DFT-LDA run on Sn5CdO6 [Pmm2], -1% biaxial strain in the (001) plane finished: DOS near EF (about ±0.4 eV) = 0.133 states/eV per atom
DFT (PBE) run on WSiC2 [Pm] finished: DOS near EF (about ±0.4 eV) = 0.362 states/eV per atom
optB88-vdW run on C14 SrMg2 [P63/mmc] finished: DOS near EF (about ±0.4 eV) = 0.746 states/eV per atom
DFT (PBE) run on Li6CoCl8 [Fm-3m] (remark: doubtful) finished: DOS near EF (about ±0.4 eV) = 0.258 states/eV per atom, spin polarization P close to the Fermi level = -98.25 %
DFT (PBEsol) run on W2Ti2C3Si [P-3m1], +1.2% shear strain between [11-20] and [1-100] finished: DOS near EF (about ±0.4 eV) = 0.401 states/eV per atom, strain energy per atom = 0.696 meV per atom, stress in shear = 1.603 GPa
DFT (PBE) run on Li4MnCo3O8 [C2/m] (remark: doubtful: the average over energy may be far from the value at the Fermi level itself, and can even change the other way) finished: DOS near EF (about ±0.4 eV) = 0.261 states/eV per atom, spin polarization P close to the Fermi level = 5.95 %
AM05 run on HfMoN2 [P-6] finished: DOS near EF (about ±0.4 eV) = 0.202 states/eV per atom
r2SCAN meta-GGA run on W3Mo5N8 [P-6m2], at 5 GPa finished: DOS near EF (about ±0.4 eV) = 0.356 states/eV per atom
DFT (PBE) run on ZrNb2TaSi8 [C222], +2.4% biaxial strain in the (001) plane finished: DOS near EF (about ±0.4 eV) = 0.331 states/eV per atom, strain energy per atom = 21.81 meV per atom, average in-plane stress (tensile positive) = 9.230 GPa
DFT (PBE) run on TiNb5C3N3 [Cm], -2.4% biaxial strain in the (010) plane finished: DOS near EF (about ±0.4 eV) = 0.381 states/eV per atom, strain energy per atom = 24.04 meV per atom, average in-plane stress (tensile positive) = -15.13 GPa
DFT (PBEsol) run on TaSi5Ge6 [P-4m2] finished: DOS near EF (about ±0.4 eV) = 0.326 states/eV per atom
DFT (PBEsol) run on RuIrNi2Si8 [P4/mmm] finished: DOS near EF (about ±0.4 eV) = 0.288 states/eV per atom
DFT (PBEsol) run on CrGa2O4 [Fd-3m] (remark: not the ground state; doubtful) finished: DOS near EF (about ±0.4 eV) = 0.491 states/eV per atom
TPSS run on Ni2SnBi [P-6m2] finished: DOS near EF (about ±0.4 eV) = 0.547 states/eV per atom
r2SCAN+rVV10 run on WV3SeTe7 [Pm] finished: DOS near EF (about ±0.4 eV) = 0.614 states/eV per atom
DFT (PBE) run on TaMn2 Laves phase finished: DOS near EF (about ±0.4 eV) = 1.411 states/eV per atom
DFT (PBEsol) run on CdMn2Te3 [P3m1], -1% uniaxial strain along [0001] finished: DOS near EF (about ±0.4 eV) = 0.315 states/eV per atom, largest on-site spin moment = 4.160 μ_B
r2SCAN meta-GGA run on Fe2CoCu [Pmmm] finished: DOS near EF (about ±0.4 eV) = 0.739 states/eV per atom, spin polarization P close to the Fermi level = -63.23 %, largest on-site spin moment = 2.796 μ_B
DFT (PBEsol) run on WTi3O8 [C222], +3% biaxial strain in the (010) plane, other dimensions held (remark: doubtful: the average over energy may be far from the value at the Fermi level itself, and can even change the other way) finished: DOS near EF (about ±0.4 eV) = 0.513 states/eV per atom, spin polarization P close to the Fermi level = 35.84 %
rev-vdW-DF2 run on ZrMo5N6 [C2/m] finished: DOS near EF (about ±0.4 eV) = 0.391 states/eV per atom
DFT (PBE) run on Co4Hf4Ge7 [I4/mmm], +1% biaxial strain in the (001) plane (remark: doubtful: the average over energy may be far from the value at the Fermi level itself, and can even change the other way) finished: DOS near EF (about ±0.4 eV) = 0.567 states/eV per atom
r2SCAN meta-GGA run on RuCoPt2Si8 [P4mm] finished: DOS near EF (about ±0.4 eV) = 0.277 states/eV per atom
DFT (PBEsol) run on Al4Hf3C6 [R-3m], -0.75% biaxial strain in the (0001) plane finished: DOS near EF (about ±0.4 eV) = 0.140 states/eV per atom, strain energy per atom = 2.093 meV per atom, average in-plane stress (tensile positive) = -3.858 GPa
PW91 run on Pt8Ge3Si5 [Pm] finished: DOS near EF (about ±0.4 eV) = 0.273 states/eV per atom
r2SCAN meta-GGA run on Pb3ZrNb2O9 [Cmmm], +1.6% biaxial strain in the (001) plane finished: DOS near EF (about ±0.4 eV) = 0.319 states/eV per atom, strain energy per atom = 7.987 meV per atom, average in-plane stress (tensile positive) = 5.496 GPa
DFT-LDA run on Hf4AuCuAl6 [C2/m], +1% biaxial strain in the (001) plane, other dimensions held finished: DOS near EF (about ±0.4 eV) = 0.659 states/eV per atom
revPBE+SOC run on Te [P4/mmm] finished: DOS near EF (about ±0.4 eV) = 0.589 states/eV per atom
DFT (PBEsol) run on NbWV2O8 [Cmm2], -2.4% biaxial strain in the (100) plane finished: DOS near EF (about ±0.4 eV) = 0.441 states/eV per atom, spin polarization P close to the Fermi level = 3.13 %, largest on-site spin moment = 1.072 μ_B, strain energy per atom = 23.04 meV per atom, average in-plane stress (tensile positive) = -14.80 GPa
PBE+D3(BJ) run on Zr2TiSnTe8 [P2/m], +3% uniaxial strain along [100] finished: DOS near EF (about ±0.4 eV) = 0.426 states/eV per atom, strain energy per atom = 2.654 meV per atom, uniaxial stress (+ tensile, − compressive) = 1.156 GPa
optB88-vdW run on GeSi9C4 [Cm], +1.5% biaxial strain in the (100) plane finished: DOS near EF (about ±0.4 eV) = 0.068 states/eV per atom
r2SCAN meta-GGA run on Ti2Co2GeSi [P-6], +1.5% uniaxial strain along [0001] finished: DOS near EF (about ±0.4 eV) = 0.658 states/eV per atom, strain energy per atom = 1.752 meV per atom, uniaxial stress (+ tensile, − compressive) = 3.220 GPa
DFT (PBE) run on TiVO4 [Pc] finished: DOS near EF (about ±0.4 eV) = 0.345 states/eV per atom, spin polarization P close to the Fermi level = 89.81 %, largest on-site spin moment = 0.748 μ_B